First-principles data

PET-OMat-S (machine-learned potential) predicts that tetragonal Sc2Ag2Sn (P4/mbm, tetragonal) has a lowest zone-center optical phonon frequency (negative if imaginary) of 50.05 cm⁻¹.
GGA-PBE predicts that cubic LuGdIn2 (Fm-3m, cubic) has a lowest zone-center optical phonon frequency (negative if imaginary) of 93.46 cm⁻¹.
r²SCAN gives a nanosheet of HfTaSe4 a lowest zone-center optical phonon frequency (negative if imaginary) of 65.70 cm⁻¹.
GGA-PBEsol gives trigonal PbSiC2 (P3m1, trigonal) a lowest zone-center optical phonon frequency (negative if imaginary) of 51.63 cm⁻¹.
TPSS predicts that Ge3S2Se (I4/mmm) has a lowest zone-center optical phonon frequency (negative if imaginary) of -111.9 cm⁻¹.
GGA-PBE gives hexagonal LiBeBi (P6_3/mmc, hexagonal) a lowest zone-center optical phonon frequency (negative if imaginary) of -140.1 cm⁻¹, a mean high-frequency relative permittivity of 17.61 and a directionally averaged long-wavelength refractive index of 4.196.
GFN1-xTB (tight binding) predicts that monoclinic PdNi3Si4 (Pm, monoclinic) (remark: doubtful: it relaxed to a cell whose proportions differ from the given one's by over 8%) has a lowest zone-center optical phonon frequency (negative if imaginary) of 71.52 cm⁻¹.
r²SCAN gives HfSi4C5 (I-4) a lowest zone-center optical phonon frequency (negative if imaginary) of 207.7 cm⁻¹, a mean high-frequency relative permittivity of 8.503 and a directionally averaged long-wavelength refractive index of 2.916.
SevenNet-0 (machine-learned potential) gives orthorhombic HfTaSi4 (Pmma, orthorhombic) a lowest zone-center optical phonon frequency (negative if imaginary) of 37.33 cm⁻¹.
rigid-ion Morse (force field) predicts that ilmenite-type ZnSnO3 (R-3) (+3% biaxial strain in the (0001) plane, other dimensions held) has a lowest zone-center optical phonon frequency (negative if imaginary) of 96.11 cm⁻¹.
MACE-MPA-0 (machine-learned potential) gives hexagonal ordered Sn0.25Ge0.75 (P6_3mc, hexagonal) ((0001) in-plane biaxial strain of -1%) a lowest zone-center optical phonon frequency (negative if imaginary) of 42.87 cm⁻¹.
PBEsol+D3(BJ) predicts that rock-salt CsBr (Fm-3m) (-4.5% biaxial strain in the (001) plane, other dimensions held) has a lowest zone-center optical phonon frequency (negative if imaginary) of 80.15 cm⁻¹.